First-principles data

| formula | symmetry | case | functional | remark | result |
|---|---|---|---|---|---|
| Mg2Ge3S3Se2 | R-3m | - | SOGGA | - | me* 0.21 mₑ |
| A15 Ta3Au | Pm-3n, cubic | biaxial ε∥ = +0.5%, (001) plane | DFT-r2SCAN | without LO-TO splitting | highest-frequency Γ mode without LO–TO splitting 224 1/cm |
| SiGe | Cm | - | DFT-PBEsol | - | frequency of the lowest Γ-point optical mode (negative values denote imaginary frequencies) 87.67 1/cm; directionally averaged lattice thermal conductivity κL at 300 K 38.46 W/m·K; average lattice thermal conductivity of the isotopically pure crystal at 300 K 43.39 W/m·K |
| hexagonal Sc3AlO | P6_3/mmc, hexagonal | - | HSE12 | - | near-Fermi-level density of states (DOS, window half-width ≈ 0.2 eV) 0.583 states/eV per atom |
| cubic Rb2MgCdF6 | Fm-3m, cubic | - | mBEEF | - | me* 0.59 mₑ |
| rhombohedral RuAg4 | R-3m, rhombohedral | in the RuPt4 lattice | DFT-HSE06 | doubtful | largest atomic spin magnetic moment 1.393 Bohr magnetons |
| cubic YPtPdIn | F-43m, cubic | - | LAK | - | near-Fermi-level density of states (DOS, window half-width ≈ 0.2 eV) 0.452 states/eV per atom; avg. Fermi velocity vF 7.382 10⁵ m/s |
| tetragonal BaMg2AgZn | I4mm, tetragonal | - | DFT-PBEsol | - | frequency of the lowest Γ-point optical mode (negative values denote imaginary frequencies) 84.37 1/cm |